Calculated properties

tetragonal GeBi2Se4 (space group I-4m2, no. 119) by r2SCAN meta-GGA -> formation enthalpy -0.2 eV atom⁻¹
tetragonal vanadium nickel silicide VNi2Si2 (space group I4/mmm, no. 139) by SCAN (remark: doubtful: it includes the strain energy of another functional's geometry) -> formation enthalpy -0.4 eV atom⁻¹